Calculated properties

| Formula | Space group | Case | Functional | Remark | Result |
|---|---|---|---|---|---|
| Mo2S2SeTe | P3m1 | - | vdW-DF | - | computed ε(lowest unoccupied) − ε(highest occupied) 0.000 eV |
| beta-silicon nitride | - | neutral interstitial silicon, 28 atoms/cell | PBE0@PBE | - | computed ε(lowest unoccupied) − ε(highest occupied) 2.584 eV |
| NaBiF2Br2 | P4mm | neutral bromine on the sodium site, +2% biaxial strain in the (001) plane, 24-atom supercell | PBEsol | - | computed ε(lowest unoccupied) − ε(highest occupied) 0.387 eV |
| InGa3Se3S | P3m1 | lead dopant on an indium site, site fraction 1/4 | HSE06 | doubtful: the step to a band edge, which was taken from another method's bands, may not hold here | computed ε(lowest unoccupied) − ε(highest occupied) 0.000 eV |
| Ti2NbVO8 | P1 | cobalt dopant on a titanium site (site 2 of 2), site fraction 1/6 | revPBE | - | computed ε(lowest unoccupied) − ε(highest occupied) 0.000 eV |
| 1T-tin disulfide | - | antimony dopant on a tin site, site fraction 1/9 | HSE06 | - | computed ε(lowest unoccupied) − ε(highest occupied) 0.145 eV; maximum local spin moment 0.191 Bohr magnetons |
| SnGe5Se2Te4 | Cm | carbon dopant on a germanium site (site 2 of 5), C doping level: 20% | PBEsol | - | computed ε(lowest unoccupied) − ε(highest occupied) 0.000 eV |
| SnSi3Ge4 | P1 | C substituting for Ge (site 1 of 4), 1 in 16 | LDA | doubtful: the k-points may have missed a band edge, or a crossing of bands | computed ε(lowest unoccupied) − ε(highest occupied) 0.086 eV |
| Al2PSb | R3m | neutral Al vacancy (next to 1 P and 3 Sb), 28-atom cell | HSE06 | doubtful: the step to a band edge, which was taken from another method's bands, may not hold here | computed ε(lowest unoccupied) − ε(highest occupied) 0.000 eV |
| HfZrSSe3 | P3m1 | bismuth dopant on a selenium site (site 1 of 3), site fraction 1/12 | LDA | - | computed ε(lowest unoccupied) − ε(highest occupied) 0.000 eV |
| WMo3S6Se2 | P3m1 | - | GFN1-xTB (tight binding) | doubtful: it relaxed to a cell whose proportions differ from the given one's by over 8% | computed ε(lowest unoccupied) − ε(highest occupied) 0.052 eV |
| In3GaSe3S | P3m1 | Sb substituting for Se (site 2 of 3), under -1.5% of biaxial strain in the (0001) plane (on the ordered crystal's own axes), 16.7% Sb | PBE+D3(BJ) | - | computed ε(lowest unoccupied) − ε(highest occupied) 0.000 eV |